DFT results

perovskite SrTiO3 with 4 Na for Sr and 4 Ta for Ti in 8 formula units, one quasi-random cell, stress-free, space group P1; r²SCAN+rVV10 (remark: not checked against measurements); mean tantalum–ligand distance 1.975 Å; shortest Ta–X bond (X = any bonded atom) 1.915 Å; effective coordination number of Ta 5.9; max. Ta displacement from ideal site 0.11 Å; max. O displacement from ideal site 0.45 Å